Simulation summary

compound & symmetry & case & functional & remark & surface energy [J/m2] \\
\hline
α-Li2IrO3 & C2/m & (010) surface, 8.4 Å film & LDA & doubtful: it includes the strain energy of another functional's geometry & 3.21 \\
Pt3Pd & No. 194 & (10-10)-oriented surface, film 9.4 angstroms in thickness & LDA & doubtful: it includes the strain energy of another functional's geometry & 1.66 \\
ReCr2O6 & P42/mnm & (100) surface, 6.7 Å film & r2SCAN & - & 1.71 \\
AgSbTe2 & No. 12 & (010)-oriented surface, film 8.6 angstroms in thickness & r2SCAN & - & 0.31 \\
Sc5Bi & Cmmm & (100) surface, 6.7 Å film & HSEsol+SOC & doubtful: it includes the strain energy of another functional's geometry & 1.09 \\
ZrCu2Ga & No. 194 & (10-10)-oriented surface, film 3.6 angstroms in thickness & PET-OMat-S (machine-learned potential) & - & 1.89 \\
La2YO3 & No. 164 & (10-10)-oriented surface, film 12.1 angstroms in thickness & r2SCAN & - & 1.13 \\
Cu3Al4 & No. 166 & (11-20)-oriented surface, film 7.0 angstroms in thickness & EAM (force field) & - & 1.34 \\
Fe5Co3PtNi & No. 99 & (110)-oriented surface, film 5.8 angstroms in thickness & PET-OMat-S (machine-learned potential) & - & 2.24 \\
MoSi3C4 & No. 8 & (010)-oriented surface, film 7.7 angstroms in thickness & r2SCAN & - & 2.21 \\
PtNi3 & No. 12 & (010)-oriented surface, film 5.2 angstroms in thickness & PBEsol & - & 2.55 \\
MgPb4Se5 & No. 12 & (100)-oriented surface, film 18.3 angstroms in thickness & PET-OMAD-S (machine-learned potential) & - & 0.43 \\
CaScTiPt2 & No. 119 & (100)-oriented surface, film 13.1 angstroms in thickness & LDA & doubtful: it includes the strain energy of another functional's geometry & 1.46 \\
Rb2CdZn2O4 & C2/m & (110) surface, 6.5 Å film & MACE-MPA-0 (machine-learned potential) & - & 0.41 \\
Cs2FeF6 & No. 164 & (11-20)-oriented surface, film 9.1 angstroms in thickness & PET-OMat-S (machine-learned potential) & - & 0.24 \\
IrPdZnSn & No. 119 & (100)-oriented surface, film 6.2 angstroms in thickness & r2SCAN+SOC & doubtful: it includes the strain energy of another functional's geometry & 1.29 \\